Calculated properties

Q: What does r²SCAN give for Al substituting for Ti at the coincidence interface of C54 TiSi2(001) with Si-terminated 3C-SiC(111) (most stable site, one solute atom per 0.59 nm², matched at 3:7 surface cells, rotated by 10.7°, SiC strained by 1.6% and 1%, with a the shortest axis and c the longest) (remark: an idealized interface, with no sites tried inside the SiC)?
A: The shortest Al-Si distance from the solute is 2.53 Å, the shortest Al-Ti distance from the solute is 2.77 Å, the Bader charge of the Al solute is 1.67 e, the Hirshfeld magnetic moment of the Al solute is 0.00 μB and the Voronoi volume of the Al solute is 15.1 Å³.

Task: estimate the r²SCAN+rVV10 result for Al substituting for Co at the coincidence interface of Si-terminated CoSi2(111) with two sheets of graphene (most stable site, one solute atom per 1.10 nm², matched at 3:7 surface cells, rotated by 10.9°, graphene strained by 0.1% and 0.1%) (remark: an idealized interface, with no sites tried inside the graphene).
Answer: shortest Al-Si distance from the solute 2.43 Å, Bader charge of the Al solute 1.70 e and Voronoi volume of the Al solute 17.8 Å³

Task: estimate the r²SCAN result for Al_W substitutional defect at the coincidence-site interface of tetragonal-phase WSi<sub>2</sub>(110) and Ti-terminated TiN(111) (most favorable segregation site, 1 solute per 0.71 nm², supercell with 4:9 surface cells, rotation angle 0.2°, in-plane strains in TiN of 1.2% and 0.4%) (remark: an idealized interface, with no sites tried inside the TiN).
Answer: shortest Al-Si distance from the solute 2.43 Å, shortest Al-Ti distance from the solute 2.63 Å, shortest Al-W distance from the solute 2.95 Å, Bader charge of the Al solute 1.33 e, Hirshfeld magnetic moment of the Al solute 0.00 μB and Voronoi volume of the Al solute 14.4 Å³